{"formula": "δ-titanium nitride", "case": "Pd_Ti, site fraction 1/27", "xc": "HSE06", "density of states within about 0.4 eV of the Fermi level [states/eV per atom]": 0.257}
{"formula": "Ga12Al4AsN13P2", "sg": "P3m1", "case": "far pair", "xc": "r²SCAN", "density of states within about 0.4 eV of the Fermi level [states/eV per atom]": 0.033}
{"formula": "Co₃Sn₂Se₂", "sg": "No. 166", "case": "I_Se, site fraction 1/8", "xc": "HSE06", "remark": "doubtful: the run may have ended in a false, metastable or unconverged electronic or spin state", "density of states within about 0.4 eV of the Fermi level [states/eV per atom]": 0.163, "spin polarisation near the Fermi level [%]": 19.26, "net spin moment of the cell [μB]": 16.95, "largest spin moment on one atom [μB]": 1.769}
{"formula": "ZrNi₂Si₃", "sg": "No. 12", "xc": "GGA-PBEsol", "density of states within about 0.4 eV of the Fermi level [states/eV per atom]": 0.381}
{"formula": "Hf₃Sc₃Ru₄Ga₂", "sg": "No. 139", "xc": "r²SCAN", "density of states within about 0.4 eV of the Fermi level [states/eV per atom]": 0.279, "shear modulus (Hill average) [GPa]": 81.34, "Young's modulus (Hill average) [GPa]": 206.3, "energy of mixing from Sc3Ru2Ga and Hf3Ru2Ga in the P4/mmm structure [meV/atom]": -61.59, "Poisson's ratio (Hill average)": 0.268, "longitudinal speed of sound in a polycrystal [km/s]": 5.126}
{"formula": "RuB2", "sg": "Pmmn", "case": "Sb substituting for Ru, 12.5% Sb", "xc": "GGA-PBEsol", "density of states within about 0.4 eV of the Fermi level [states/eV per atom]": 0.327}
{"formula": "Ta₃TiV₂C₆", "sg": "No. 156", "case": "B_C (site 2 of 6), site fraction 1/24", "xc": "r²SCAN", "remark": "doubtful: the cells may differ in a second way, such as a distortion that only some of them made, so their differences needn't come from the stated change", "density of states within about 0.4 eV of the Fermi level [states/eV per atom]": 0.372}
{"formula": "Ru4TaNb3C6", "sg": "P1", "xc": "HSE06", "density of states within about 0.4 eV of the Fermi level [states/eV per atom]": 0.277, "energy of mixing from Ru2Ta2C3 and Ru2Nb2C3 in the C2/m structure [meV/atom]": -0.433}